Simulation summary

O interstitial in amorphous Ga$_2$O$_3$; HSE06 (relaxed in HSE06) (remark: a learned potential made the glass; not checked against measurements, and a related check on crystals missed); site-to-site variation (standard deviation) of the 0/-2 defect level 0.17 eV; site-to-site variation (standard deviation) of the -1/-2 defect level 0.25 eV; RMS deviation of E(0/-2) − E$_V$ from its site average 0.20 eV; RMS deviation of E(-1/-2) − E$_V$ from its site average 0.28 eV
V_O in a-Ga-Sn-Zn-O (Ga:Sn:Zn = 1:2:4); HISS (remark: a learned potential made the glass; not checked against measurements; some of its traps are shallow in r2SCAN, and may ionise in a larger cell); site-to-site variation (standard deviation) of the +2/0 defect level 0.58 eV; transition energy E(+2/0), standard deviation over sites, after any downhill jump in each charge state 0.44 eV; site-to-site standard deviation of the ε(+2/0) charge-transition level, both charge states at the same site 0.31 eV
single H substituting for one O in amorphous In–Sn oxide of composition In:Sn = 5:1; DD-PBE0 (remark: a learned potential made the glass; not checked against measurements; some of its traps are shallow in r2SCAN, and may ionise in a larger cell; leaves out sites that trap nothing; at some sites another trap is over 1 eV lower); site-to-site variation (standard deviation) of the +1/-1 defect level 0.35 eV; transition energy E(+1/-1), standard deviation over sites, after any downhill jump in each charge state 0.47 eV
H interstitial in an amorphous In-La mixed oxide (In:La = 5:1 by moles of metal); DD-PBE0 (remark: a learned potential made the glass; not checked against measurements; some of its traps are shallow in r2SCAN, and may ionise in a larger cell); site-to-site variation (standard deviation) of the +1/-1 defect level 0.31 eV; transition energy E(+1/-1), standard deviation over sites, after any downhill jump in each charge state 0.31 eV
chlorine substituting for oxygen in amorphous gallium zinc oxide with Ga:Zn = 5:1; HISS (remark: a learned potential made the glass; not checked against measurements); site-to-site variation (standard deviation) of the +1/-1 defect level 0.38 eV
H interstitial in an amorphous Sn-Zn mixed oxide (Sn:Zn = 2:1 by moles of metal); r²SCAN (remark: a learned potential made the glass; not checked against measurements; the RPA puts such levels lower in energy); standard deviation across defect sites of the +1/-1 thermodynamic transition level (non-hydride configurations excluded at charge -1) 0.21 eV
an O vacancy holding one H in amorphous In-Nb oxide (In:Nb = 5:1); r²SCAN (remark: a learned potential made the glass; not checked against measurements; the RPA puts such levels lower in energy; single trapped electrons weren't searched, and may be lower in hybrids; some of its traps are shallow in r2SCAN, and may ionise in a larger cell); site-to-site variation (standard deviation) of the +1/-1 defect level 0.29 eV; transition energy E(+1/-1), standard deviation over sites, after any downhill jump in each charge state 0.27 eV
H interstitial in an amorphous Ga-Sn mixed oxide (Ga:Sn = 1:1 by moles of metal); HSE06 (relaxed in HSE06) (remark: a learned potential made the glass; not checked against measurements; the RPA puts such levels lower in energy; some of its traps are shallow in r2SCAN, and may ionise in a larger cell); site-to-site variation (standard deviation) of the +1/-1 defect level 0.17 eV; transition energy E(+1/-1), standard deviation over sites, after any downhill jump in each charge state 0.18 eV
oxygen vacancy in amorphous indium–zinc oxide (In:Zn atomic ratio 2:1); r²SCAN (remark: a learned potential made the glass; not checked against measurements; the RPA puts such levels lower in energy; some of its traps are shallow in r2SCAN, and may ionise in a larger cell; leaves out sites that trap nothing; at some sites another trap is over 1 eV lower); site-to-site variation (standard deviation) of the +2/0 defect level 0.30 eV; transition energy E(+2/0), standard deviation over sites, after any downhill jump in each charge state 0.27 eV
an O vacancy holding one H in amorphous In-Ta oxide (In:Ta = 5:1); r²SCAN (remark: a learned potential made the glass; not checked against measurements; the RPA puts such levels lower in energy; single trapped electrons weren't searched, and may be lower in hybrids; at some sites another trap is over 1 eV lower); site-to-site variation (standard deviation) of the +1/-1 defect level 0.18 eV; transition energy E(+1/-1), standard deviation over sites, after any downhill jump in each charge state 0.29 eV